{"compound": "AlB2-type vanadium diboride", "system": "(112̄0) slab, 4.5 Å slab", "method": "MS2", "remark": "doubtful: it includes the strain energy of another functional's geometry", "surface energy σ [J m-2]": 3.49}
{"compound": "TaNbP2", "space_group": "P-6m2", "system": "(11-20) surface, 4.9 Å film", "method": "PBEsol", "surface energy σ [J m-2]": 2.62}
{"compound": "γ''-NbNi₃", "space_group": "I4/mmm", "system": "(100) slab, 5.4 Å slab", "method": "SevenNet-l3i5 (machine-learned potential)", "surface energy σ [J m-2]": 1.97}
{"compound": "rock-salt AlAs", "space_group": "Fm-3m", "system": "(001) surface, 13.1 Å film", "method": "r2SCAN+D4", "surface energy σ [J m-2]": 0.63}
{"compound": "ZrTi3N4", "space_group": "C2/m", "system": "(010) surface, 4.6 Å film", "method": "PET-OMAD-S (machine-learned potential)", "surface energy σ [J m-2]": 3.02}
{"compound": "rhombohedral GaAl₄As₃Sb₂", "space_group": "R3m", "system": "(112̄0) slab, 8.3 Å slab", "method": "r2SCAN", "surface energy σ [J m-2]": 0.65}
{"compound": "cubic ScCoTe", "space_group": "F4̄3m", "system": "(110) slab, 8.6 Å slab", "method": "PBE", "surface energy σ [J m-2]": 1.14}
{"compound": "Cs2PtC2", "space_group": "P-3m1", "system": "(11-20) surface, 8.6 Å film", "method": "LAK", "remark": "doubtful: it includes the strain energy of another functional's geometry", "surface energy σ [J m-2]": 0.37}
{"compound": "orthorhombic CoPd₂Ni₃", "space_group": "Amm2", "system": "(010) slab, 5.6 Å slab", "method": "EAM (force field)", "surface energy σ [J m-2]": 1.71}
{"compound": "monoclinic MoCrSi₂", "space_group": "P2₁", "system": "(001) slab, 4.7 Å slab", "method": "RPBE", "remark": "doubtful: it includes the strain energy of another functional's geometry", "surface energy σ [J m-2]": 2.12}
{"compound": "Al3P2As", "space_group": "P3m1", "system": "(11-20) surface, 5.9 Å film", "method": "LDA", "remark": "doubtful: it includes the strain energy of another functional's geometry", "surface energy σ [J m-2]": 1.07}
{"compound": "rocksalt lead selenide", "space_group": "Fm3̄m", "system": "(110) slab, 8.6 Å slab", "method": "r2SCAN+SOC", "remark": "doubtful: it includes the strain energy of another functional's geometry", "surface energy σ [J m-2]": 0.30}
{"compound": "trigonal ordered W₀.₅Mo₀.₅N", "space_group": "P3m1", "system": "(112̄0) slab, 4.4 Å slab", "method": "PET-MAD-S 1.6 (machine-learned potential)", "surface energy σ [J m-2]": 1.43}
{"compound": "Cu2O", "space_group": "Pn-3m", "system": "(111) surface, 9.7 Å film", "method": "r2SCAN", "surface energy σ [J m-2]": 0.97}
{"compound": "tetragonal silver(II) oxide (AgO)", "space_group": "P4₂/mmc", "system": "(101) slab, 5.6 Å slab", "method": "MACE-MPA-0 (machine-learned potential)", "surface energy σ [J m-2]": 0.36}
{"compound": "rhombohedral MgHgZn₃S₅", "space_group": "R3m", "system": "(112̄0) slab, 3.9 Å slab", "method": "PBE+D3", "remark": "doubtful: it includes the strain energy of another functional's geometry", "surface energy σ [J m-2]": 0.57}
{"compound": "tetragonal ordered Mg₀.₅Zn₀.₅O", "space_group": "P4/mmm", "system": "(110) slab, 10.5 Å slab", "method": "SevenNet-0 (machine-learned potential)", "surface energy σ [J m-2]": 0.71}
{"compound": "trigonal YScAlN₃", "space_group": "P3m1", "system": "(112̄0) slab, 9.5 Å slab", "method": "LDA", "remark": "doubtful: it includes the strain energy of another functional's geometry", "surface energy σ [J m-2]": 2.25}
{"compound": "hexagonal HfZr₂NbN₄", "space_group": "P6̄m2", "system": "(112̄0) slab, 4.6 Å slab", "method": "PBE", "remark": "doubtful: it includes the strain energy of another functional's geometry", "surface energy σ [J m-2]": 2.55}
{"compound": "AgInS2", "space_group": "Pna21", "system": "(100) surface, 10.5 Å film", "method": "MACE-MPA-0 (machine-learned potential)", "surface energy σ [J m-2]": 0.35}
{"compound": "orthorhombic ordered In₀.₅Ga₀.₅P", "space_group": "Pmn2₁", "system": "(100) slab, 4.0 Å slab", "method": "PBEsol", "surface energy σ [J m-2]": 0.61}
{"compound": "trigonal PtSeTe", "space_group": "P3m1", "system": "(112̄0) slab, 5.9 Å slab", "method": "rev-vdW-DF2", "remark": "doubtful: it includes the strain energy of another functional's geometry", "surface energy σ [J m-2]": 0.92}
{"compound": "trigonal ordered InP₀.₅Sb₀.₅", "space_group": "P3m1", "system": "(112̄0) slab, 17.8 Å slab", "method": "r2SCAN", "remark": "doubtful: it includes the strain energy of another functional's geometry", "surface energy σ [J m-2]": 0.36}
{"compound": "orthorhombic ordered WGe₀.₅Si₁.₅", "space_group": "Amm2", "system": "(010) slab, 9.2 Å slab", "method": "PET-MAD-S 1.6 (machine-learned potential)", "surface energy σ [J m-2]": 2.00}